| formula | system | method | remark | result |
|---|---|---|---|---|
| amorphous In-Ga mixed oxide with a molar In-to-Ga ratio of 1:5 | In atom (neighbours O at 2.02, 2.08, 2.18 and 2.49 Å; H at 1.78 Å; nearest metal In at 3.12 Å; 1.78 Å from the defect) at interstitial H (charge -1; as H on metal; nearest metals In at 1.8 Å, In at 2.0 Å, Ga at 2.8 Å, Ga at 2.8 Å and In at 3.2 Å) | DFT (r2SCAN) | such values missed their lab check, which had only other elements; a learned potential made the glass; usually not the lowest form at this charge; includes a lasting rearrangement of the glass | ¹¹⁵In NQCC (C_Q) -353 MHz; asymmetry parameter η of the electric field gradient tensor 0.28 |
| hydroxylated (101) surface of α-cristobalite SiO₂, 4.9 OH nm⁻², all single silanols | reaction O-Sb(OEt)2* + H → O-Sb(OEt)* + EtOH (ligand's removal by a hydrogen atom; following O-H* + Sb(OEt)3 → O-Sb(OEt)2* + EtOH; the grafted Sb is bonded to one O of the surface), surface supercell of 1.63 nm² | transition-state theory on ωB97M-V//r2SCAN+rVV10 with a CCSD(T) cluster correction | not checked against measurements; a lower path may exist | base-10 logarithm of the per-site rate (s⁻¹, per free site) of barrier crossing from the gas at 1 Torr and 100 °C -5.3; base-10 logarithm of the per-site rate (s⁻¹, per free site) of barrier crossing from the gas at 1 Torr and 200 °C -3.2; base-10 logarithm of the per-site rate (s⁻¹, per free site) of barrier crossing from the gas at 1 Torr and 300 °C -1.8; base-10 logarithm of the per-site rate (s⁻¹, per free site) of barrier crossing from the gas at 1 Torr and 400 °C -0.8 |
| SiH3Cl adsorbed on Si-terminated C54-TiSi2(111) precovered with 15.4 F per nm² | 1.36 nm² cell | r2SCAN+rVV10//rev-vdW-DF2 | the same calculation in rev-vdW-DF2 missed its lab check on clean surfaces; the surface itself rearranges; the layer rearranges into a lower form than its reference; the layer has a lower arrangement that the search missed; may include a further rebuilding of the surface | adsorption energy (negative values indicate binding) -0.28 eV |
| β-Si₃N₄(0001) with a mixed termination of 6.0 NH and 6.0 F per nm² | etch step (*N)SiF3 + COF2(g) → *N(COF) + SiF4(g) (COF2 breaking the last Si-N back bond; once the site has reacted with 2 HF), in-plane cell area of 1.50 nm² | HSE06-D3(BJ)//r2SCAN+rVV10 with a ωB97M-V cluster correction | not checked against measurements; a better way to the gas may need less | desorption energy E_des of the volatile product 0.33 eV |